Simulation summary

Bis(cyclopentadienyl)dihydridomolybdenum adsorbed on a full inhibitor layer of bis(dimethylamino)dimethylsilane (bound by SiMe2(NMe2)2 → SiC4H12N* + C2H6N*; 1.3 per nm²), less one molecule per cell, on bare W(110) slab (1.48 nm² supercell, gas pressure 10 Pa) was studied in transition-state theory on rev-vdW-DF2//r2SCAN+rVV10 (remark: not checked against measurements; with estimated vibrations), where its log10 θ_mol,eq (fractional, non-reactive) at 250 °C equals 0.0.
MoCl5 adsorbed on a full inhibitor layer of pentanenitrile (bound by BuCN → C5H8N* + ½ H2; 2.6 per nm²) on bare Mo(110) slab (1.54 nm² supercell, gas pressure 10 Pa) was studied in transition-state theory on optB88-vdW//r2SCAN+rVV10 (remark: not checked against measurements; with estimated vibrations), where its log10 θ_mol,eq (fractional, non-reactive) at 400 °C equals -0.9.
Within transition-state theory on optB88-vdW//r2SCAN+rVV10, trihydrido(trimethylamine)aluminium adsorbed on a full inhibitor layer of aniline (bound by aniline → C6H6N* + ½ H2; 1.9 per nm²), less one molecule per cell, on bare Ru(0001) (1.57 nm² cell, gas at 10 Pa) (remark: not checked against measurements; with estimated vibrations) is found to have a log10 θ_mol,eq (fractional, non-reactive) at 250 °C of 0.0.
Mo(CO)6 adsorbed on a full inhibitor layer of HCOOH (bound by HCOOH + OH* → CHO2* + H2O; 4.1 per nm²) on amorphous SiO₂ with 4.1 OH/nm² (1.45 nm² supercell, gas pressure 10 Pa) was studied in transition-state theory on optB88-vdW//r2SCAN+rVV10 (remark: not checked against measurements; one patch of a glass that a learned potential made; the slab has a lower form; with estimated vibrations), where its log10 θ_mol,eq (fractional, non-reactive) at 250 °C equals -6.7.
Within transition-state theory on HSE06-D3(BJ)//r2SCAN+rVV10, WCl5 adsorbed on amorphous Si3N4 with 4.3 NH2 and 4.3 NH per nm² (1.16 nm² cell, gas at 10 Pa) (remark: not checked against measurements; includes a surface proton's move; one patch of a glass that a learned potential made; the slab has a lower form) is found to have a log10 θ_mol,eq (fractional, non-reactive) at 250 °C of 0.0.
Mo(CO)6 adsorbed on a full inhibitor layer of butylamine (bound by BuNH2 + OH* → C4H10N* + H2O; 3.6 per nm²), less one molecule per cell, on amorphous Al₂O₃ with 7.2 OH/nm² (1.11 nm² supercell, gas pressure 10 Pa) was studied in transition-state theory on ωB97M-V//r2SCAN+rVV10 (remark: not checked against measurements; one patch of a glass that a learned potential made; the slab has a lower form; with estimated vibrations), where its log10 θ_mol,eq (fractional, non-reactive) at 250 °C equals -6.3.
Within transition-state theory on HSE06-D3(BJ)//r2SCAN+rVV10, methanesulfonic acid adsorbed on amorphous HfO₂ with 6.7 OH/nm² (1.19 nm² supercell, gas pressure 10 Pa) (remark: not checked against measurements; one patch of a glass that a learned potential made) is found to have a log10 θ_mol,eq (fractional, non-reactive) at 250 °C of -1.4.
Within transition-state theory on rev-vdW-DF2//r2SCAN+rVV10, bis(ethylbenzene)molybdenum adsorbed on a full inhibitor layer of butylphosphonic acid (bound by BuPO3H2 → PC4H10O3* + ½ H2; 5.6 per nm²), less one molecule per cell, on clean TiN(100) surface (1.78 nm² supercell, gas pressure 10 Pa) (remark: not checked against measurements; its electronic state is in doubt; with estimated vibrations) is found to have a log10 θ_mol,eq (fractional, non-reactive) at 250 °C of -10.7.
Within transition-state theory on optB88-vdW//r2SCAN+rVV10, MoO2Cl2 adsorbed on a full inhibitor layer of acetic acid (bound by AcOH + OH* → C2H3O2* + H2O; 4.1 per nm²), less one molecule per cell, on amorphous TiO2 with 4.1 OH per nm² (1.46 nm² cell, gas at 10 Pa) (remark: not checked against measurements; one patch of a glass that a learned potential made; with estimated vibrations) is found to have a log10 θ_mol,eq (fractional, non-reactive) at 400 °C of -6.5.
HfCl4 adsorbed on a full inhibitor layer of butanethiol (bound by BuSH + OH* → C4H9S* + H2O; 3.1 per nm²), less one molecule per cell, on amorphous Ta₂O₅ with 4.7 OH/nm² (1.27 nm² supercell, gas pressure 10 Pa) was studied in transition-state theory on r2SCAN+rVV10 (remark: not checked against measurements; one patch of a glass that a learned potential made; the slab has a lower form; with estimated vibrations), where its log10 θ_mol,eq (fractional, non-reactive) at 250 °C equals 0.0.